Simulation summary

Calculations on MoN2 [P63/mmc] with r2SCAN+SOC (remark: The undoped crystal's own electrons and holes change the coefficient by 10 μV/K or more up to 10¹⁸ per cm³ at 900 K, and the second set's often at heavier doping and lower temperature too. Those values hang on the gap, and on giving electrons and holes the same relaxation time. r2SCAN usually makes a gap too narrow. HSE06 gives these bands a gap of 1.50 eV) yield a σ$_{a}$/τ (undoped, 600 K) of 0.00017 ×10¹⁸ per Ω m s, a σ$_{a}$/τ (undoped, 900 K) of 0.015 ×10¹⁸ per Ω m s, an intrinsic c-axis conductivity per unit relaxation time (σ$_{c}$/τ) at T = 600 K of 0.00019 ×10¹⁸ per Ω m s and an intrinsic c-axis conductivity per unit relaxation time (σ$_{c}$/τ) at T = 900 K of 0.015 ×10¹⁸ per Ω m s.